DFT results

Zr$_{5}$Ti$_{7}$O$_{24}$ (Pc, no. 7) by HSE06 hybrid DFT -> ΔE$_{f}$ -3.3 eV/atom
cubic gallium arsenide(110) slab by HSE06, as a correction to r²SCAN+rVV10 -> HSE06 ionisation potential (IP) 5.28 eV, electron affinity (EA) from the HSE06 hybrid functional 3.84 eV; vs experiment: ionisation energy = 5.47 eV (single crystal, (110) face, cleaved surface, photoelectric yield spectra), electron affinity = 4.07 eV (single crystal, (110) face, photoelectric threshold minus gap)
Y$_{2}$Zn$_{17}$(11$\bar{2}$0) slab (R$\bar{3}$m, no. 166), slab: large by RPBE (remark: relaxed again to a volume 8% larger than its try's) -> RPBE ΔE$_{ads}$(*Cl) -2.08 eV, adsorption energy of OH calculated with the RPBE functional -1.50 eV, difference in adsorption energy (Cl minus OH) calculated with the RPBE functional -0.574 eV
Co1 O6 Sr2 W1 (P21/c, monoclinic) by r²SCAN+U -> ΔE$_{f}$ -2.6 eV/atom
GdAg$_{3}$Se$_{3}$ (R$\bar{3}$, no. 148) by r2SCAN meta-GGA -> bulk modulus K 47 GPa
SbXe$_{8}$I$_{7}$F$_{56}$ (I4, no. 79) by r²SCAN+rVV10 -> density ρ 4.34 g/cm^3, energy relative to competing phases 15 meV/atom, atomization energy per atom 2.31 eV/atom
La$_{3}$YTi$_{4}$O$_{14}$ (R$\bar{3}$m, no. 166) by r2SCAN meta-GGA -> net spin moment 0.0 μ_B/atom
Hf3O3N2 (Cmcm) by r2SCAN meta-GGA -> density ρ 9.12 g/cm^3, energy relative to competing phases 25 meV/atom, atomization energy per atom 7.65 eV/atom
CuGaOS (P4/nmm, no. 129), neutral vacancy on the Cu sublattice (VCu), Cu-rich growth conditions by r2SCAN meta-GGA -> defect formation enthalpy ΔH$_{f}$ -0.4 eV
NaBi$_{5}$Nb$_{4}$O$_{18}$ (Cm, no. 8) by r²SCAN+rVV10 -> density ρ 7.72 g/cm^3, energy relative to competing phases -9 meV/atom, atomization energy per atom 5.56 eV/atom
LiSc3Ru2 (P4/mmm) by r2SCAN meta-GGA -> bulk modulus K 58 GPa
Mn3FeS6 (R-3) by r²SCAN+rVV10 -> net spin moment 0.7 μ_B/atom